Computed values

crystal; space group; theory; result; experiment
Be4CaO5; Cmc21; r²SCAN; "crystal density 3.06 g cm⁻³; ΔE vs. competing phases 133 meV atom⁻¹; cohesive energy 6.04 eV per atom"; -
Pd2Ni; R-3m; r²SCAN; "crystal density 10.85 g cm⁻³; cohesive energy 4.29 eV per atom; DOS(E_F) 0.522 per eV per atom"; -
La2Pt; Pnma; r²SCAN; "crystal density 9.04 g cm⁻³; cohesive energy 5.41 eV per atom; DOS(E_F) 1.005 per eV per atom"; -
Sn2InRbTe6; P-31m; r2SCAN+rVV10; "crystal density 5.01 g cm⁻³; ΔE vs. competing phases 96 meV atom⁻¹; cohesive energy 2.92 eV per atom"; -
Zn6Gd2Ge3; P-62m; r²SCAN; "crystal density 7.76 g cm⁻³; ΔE vs. competing phases -14 meV atom⁻¹; cohesive energy 3.03 eV per atom; DOS(E_F) 0.14 per eV per atom"; -
ZrNa2F6; P-31m; GGA-PBE; "crystal density 3.16 g cm⁻³; ΔE vs. competing phases -10 meV atom⁻¹; cohesive energy 5.07 eV per atom"; -
BeP2O6; I-42m; r²SCAN; "crystal density 2.00 g cm⁻³; ΔE vs. competing phases 13 meV atom⁻¹; cohesive energy 5.56 eV per atom"; -
ScNiGa4Si; P4/mmm; r²SCAN; "crystal density 6.17 g cm⁻³; ΔE vs. competing phases 95 meV atom⁻¹; cohesive energy 3.90 eV per atom; DOS(E_F) 0.41 per eV per atom"; -
Bi4Zn2Y3Li; P63/mmc; r²SCAN; "crystal density 7.61 g cm⁻³; cohesive energy 3.31 eV per atom; DOS(E_F) 0.127 per eV per atom"; -
ReCl4; Cmce; r2SCAN+rVV10; "crystal density 4.77 g cm⁻³; ΔE vs. competing phases 67 meV atom⁻¹; cohesive energy 3.48 eV per atom"; -
V2AlF9; P-3m1; r2SCAN+U; "crystal density 3.07 g cm⁻³; ΔE vs. competing phases 23 meV atom⁻¹"; -
IBr; Cmcm; rev-vdW-DF2; "crystal density 4.71 g cm⁻³; ΔE vs. competing phases -20 meV atom⁻¹"; IBr (orthorhombic, Cmc21): density 4.3 g/cm³ (298 K)
Bi2O3; P63mc; r²SCAN; "crystal density 10.15 g cm⁻³; ΔE vs. competing phases 52 meV atom⁻¹; cohesive energy 3.85 eV per atom"; "Bi2O3 (P21/c): cohesive energy 3.61 eV per atom (heats of formation); Bi2O3 (bismite, P21/c): density 9200 kg/m³ (298 K)"
Co2BaO4; Ama2; r2SCAN+U; crystal density 4.91 g cm⁻³; -
Fe2Y5O12; C2; r2SCAN+U; "crystal density 5.17 g cm⁻³; ΔE vs. competing phases 18 meV atom⁻¹"; -
CuTlSe2; I-42d; r²SCAN; "crystal density 6.88 g cm⁻³; ΔE vs. competing phases -1 meV atom⁻¹; cohesive energy 3.06 eV per atom; DOS(E_F) 0.03 per eV per atom"; density 7.11 g/cm³ (chalcopyrite, L.T.)